Simulation summary

ligand exchange Zr(N(CH₃)₂)4(g) + SiH₂Cl₂(g) → Zr(N(CH₃)₂)3Cl(g) + SiH₂ClN(CH₃)₂(g)
functional: ωB97X-D3(BJ)
reaction entropy at 298 K and 1 bar: -2.2 J/(mol K)
zero-point contribution to the reaction enthalpy: 6.8 kJ/mol

gas-phase ligand exchange NiCp(NO) + Al(CH3)3 → Ni(CH3)(NO) + Al(CH3)2Cp
functional: ωB97X-D3(BJ)
remark: spin-contaminated
reaction entropy at 298 K and 1 bar: 32.0 J/(mol K)
zero-point contribution to the reaction enthalpy: -2.9 kJ/mol